Calculated properties

We ran PBEsol+DMFT on Co substituting for Au in AuTlS2 (P4/mbm) (1 in 8) and found that its largest lasting moment of a d shell in the paramagnet is 2.075 μB and its largest instantaneous moment of a d shell is 2.274 μB.
When IrRh3 (Pm-3m) is calculated with PBEsol+DMFT, the largest lasting moment of a d shell in the paramagnet is 0.101 μB, the largest instantaneous moment of a d shell is 1.308 μB and the mass enhancement of the quasiparticles is 1.148.
We ran PBEsol+DMFT on a Li dopant on a Co site in Mn2CoAl (F-43m, cubic) (1/8 substitution) and found that its largest lasting moment of a d shell in the paramagnet is 3.320 μB and its largest instantaneous moment of a d shell is 3.534 μB.
We ran PBEsol+DMFT on a Fe dopant on a Ga site (site 3 of 8) in Ga8N3P3Sb2 (Cm, monoclinic) (with 12.5% iron) and found that its largest lasting moment of a d shell in the paramagnet is 3.057 μB and its largest instantaneous moment of a d shell is 3.170 μB.
When a Co dopant on a Rh site in Mg3Rh3In (R-3m, rhombohedral) (with 16.7% cobalt) is calculated with PBEsol+DMFT, the largest lasting moment of a d shell in the paramagnet is 0.543 μB and the largest instantaneous moment of a d shell is 1.381 μB.
We ran PBEsol+DMFT on a Mn dopant on an Ir site (4-fold site) in Sc2VIr5B2 (P4/mbm, tetragonal) (1/20 substitution) and found that its largest lasting moment of a d shell in the paramagnet is 0.627 μB and its largest instantaneous moment of a d shell is 1.885 μB.
When a neutral Mn vacancy in Mn6CN2 (P-31m, trigonal) (27-atom simulation cell) is calculated with PBEsol+DMFT, the largest lasting moment of a d shell in the paramagnet is 2.902 μB and the largest instantaneous moment of a d shell is 3.263 μB.
When HfVCo4 (F-43m) is calculated with PBEsol+DMFT, the largest lasting moment of a d shell in the paramagnet is 0.767 μB and the largest instantaneous moment of a d shell is 2.103 μB.
We ran PBEsol+DMFT on V6AlN (R-3, rhombohedral) and found that its largest lasting moment of a d shell in the paramagnet is 0.267 μB, its largest instantaneous moment of a d shell is 1.900 μB and its mass enhancement of the quasiparticles is 1.390.
We ran PBEsol+DMFT on a Ti dopant on a Lu site in LuFe2 (P6_3/mmc, hexagonal) (with 8.33% titanium) and found that its largest lasting moment of a d shell in the paramagnet is 1.015 μB and its largest instantaneous moment of a d shell is 2.035 μB.
We ran PBEsol+DMFT on a tetragonal Heusler FeRh2Sn(100) slab (4.1 Å slab) and found that its largest lasting moment of a d shell in the paramagnet is 2.939 μB and its largest instantaneous moment of a d shell is 3.060 μB.
We ran PBEsol+DMFT on La2FeIr3P4 (P-4m2) and found that its largest lasting moment of a d shell in the paramagnet is 0.948 μB and its largest instantaneous moment of a d shell is 1.940 μB.
When Fe5Zn (Cmmm, orthorhombic) is calculated with PBEsol+DMFT, the largest lasting moment of a d shell in the paramagnet is 2.006 μB and the largest instantaneous moment of a d shell is 2.425 μB.
We ran PBEsol+DMFT on a Mn dopant on a Fe site in Ba3NbFe2O9 (P-3m1, trigonal) (1/4 substitution) and found that its largest lasting moment of a d shell in the paramagnet is 4.627 μB and its largest instantaneous moment of a d shell is 4.665 μB.
When a TaFe(110) slab (Pm-3m, cubic) (4.3 Å slab) is calculated with PBEsol+DMFT, the largest lasting moment of a d shell in the paramagnet is 0.216 μB, the largest instantaneous moment of a d shell is 1.759 μB and the mass enhancement of the quasiparticles is 1.242.
When a neutral Rh vacancy in CrFe4Rh (F-43m, cubic) (24-atom simulation cell) is calculated with PBEsol+DMFT, the largest lasting moment of a d shell in the paramagnet is 3.941 μB and the largest instantaneous moment of a d shell is 4.111 μB.